compound; space group; case; method; remark; result
LiBa2PtO6; Fm-3m; Vac_Ba^{×} defect, 40-atom cell, chemical potentials of the pure elements; WC; doubtful: it includes the strain energy of another functional's geometry; defect formation energy 9.70 eV
Ti3CuGa3; C2/m; (001) surface, 13.4 Å film; r²SCAN; -; specific surface energy 1.84 J m-2